First-principles data

SevenNet-0 (machine-learned potential) predicts that LaLuAl2O6 in I-42m (at a pressure of 6 GPa) has a lowest optical phonon at the zone centre (negative if imaginary) of -131.6 cm⁻¹.

PET-MAD-S 1.6+D3(BJ) (machine-learned potential) gives MgZnNF in P-6m2 a lowest optical phonon at the zone centre (negative if imaginary) of 151.5 cm⁻¹.